Simulation summary

| formula | space group | system | method | remark | binding energy Eb between the vacancy and the B interstitial (zero-point vibrations omitted, positive if binding is favourable) [eV] | trapping energy of interstitial boron at the vacancy (positive if trapping is favourable, including r2SCAN zero-point energy) [eV] |
|---|---|---|---|---|---|---|
| molybdenum mononitride (MoN) | Pnma | B at a vacancy trap on the Mo sublattice, B adjacent to 3 N | RPBE on rescaled r²SCAN geometries | not checked against measurements | 2.34 | 2.31 |
| vanadium(IV) carbide (VC) | Fm-3m | B at a vacancy trap on the V sublattice, 4 C neighboring B, with off-lattice displacement of host C | RPBE on rescaled r²SCAN geometries | not checked against measurements; run without spin, though r2SCAN would give the crystal moments; the lone vacancy reconstructs, with host C displaced off the lattice sites | 2.11 | 2.13 |
| Mo3Al | Pm-3n | B trapped at a vacancy of Mo, B next to 11 Mo and 1 Al, one Al atom moved from its own site to a site of Mo | RPBE on rescaled r²SCAN geometries | not checked against measurements | 2.87 | 2.94 |
| vanadium metal (V) | Im-3m | B–vacancy complex, B adjacent to 14 V | RPBE on rescaled r²SCAN geometries | not checked against measurements; run without spin, though r2SCAN would give the crystal moments | 2.07 | 2.13 |